Calculated properties

HSE06 run on an O vacancy near the interface of SiO2 on the polar faces of 4H-SiC, 3.8 Å into the amorphous SiO2 from interface 2, the C face, (000-1), of 4H-SiC against SiO2, at a site bonded to 2 Si (remark: one site in one model; a metastable level; this method missed its lab check) finished: transition level above valence band of 4H-SiC (+2/+1) = 2.13 eV, transition level below conduction band of 4H-SiC (+2/+1) = 1.00 eV, transition level above valence band of amorphous SiO2 (+2/+1) = 4.34 eV, transition level below conduction band of amorphous SiO2 (+2/+1) = 3.13 eV, transition level above valence band of 4H-SiC (+1/0) = 0.81 eV, transition level below conduction band of 4H-SiC (+1/0) = 2.33 eV